r2SCAN gives an O vacancy with added 2 H near the interface of amorphous Al2O3 on amorphous InGaZnO4 (1.2 Å into the amorphous Al2O3 from interface 1) (remark: one site in one model; includes a wider rearrangement of the stack; a lower structure may be missing; the passivant doesn't stay bonded at the defect; an unsure charge correction; not checked against measurements) a total detachment energy of 2 H to free atoms, Fermi level at the valence band edge of amorphous InGaZnO$_4$ of 8.05 eV, a −ΔE for the capture of 2 free H atoms, E$_F$ at midgap of a-InGaZnO$_4$ of 6.54 eV and an E$_{bind}$(2 H) referenced to free atoms, positive for binding, at E$_F$ = E$_C$ of a-InGaZnO$_4$ of 5.03 eV. HSE06 predicts that V_O–2H complex near the interface of a-SiO$_2$ on a-InGaZnO$_4$ (z = 3.3 Å into amorphous InGaZnO$_4$, with z = 0 at interface 1) (remark: one site in one model; includes a wider rearrangement of the stack; a lower structure may be missing; the passivant doesn't stay bonded at the defect; an unsure charge correction; not checked against measurements) has a total detachment energy of 2 H to free atoms, Fermi level at the valence band edge of amorphous InGaZnO$_4$ of 10.44 eV, a −ΔE for the capture of 2 free H atoms, E$_F$ at midgap of a-InGaZnO$_4$ of 7.82 eV and an E$_{bind}$(2 H) referenced to free atoms, positive for binding, at E$_F$ = E$_C$ of a-InGaZnO$_4$ of 5.19 eV.